First-principles data

Within HSE06, In_Si near the a-SiO$_2$/a-InGaZnO$_4$ interface (4-coordinated site (all O) in amorphous SiO$_2$, 5.8 Å away from interface 2) (remark: one site in one model; a metastable level; this method missed its lab check; includes rebonding) is found to have a vertical CTL (0 → -1) referenced to the VBM of a-InGaZnO$_4$ of 2.98 eV, a relaxation energy after the vertical transition from charge 0 to -1 of 2.04 eV and a configuration-coordinate difference ΔQ between the 0 and -1 charge states of 11.0 amu^½ Å.
Mo_Al near the a-Al$_2$O$_3$/a-InGaZnO$_4$ interface (4-coordinated site (all O) in amorphous Al$_2$O$_3$, 0.6 Å away from interface 2) was studied in HSE06 (remark: one site in one model; one charge is only metastable; includes a wider rearrangement of the stack; not converged with the cell's size; this method missed its lab check; includes rebonding), where its vertical CTL (+1 → +2) referenced to the VBM of a-InGaZnO$_4$ equals 1.27 eV, its relaxation energy after the vertical transition from charge +1 to +2 equals 1.60 eV and its configuration-coordinate difference ΔQ between the +2 and +1 charge states equals 27.7 amu^½ Å.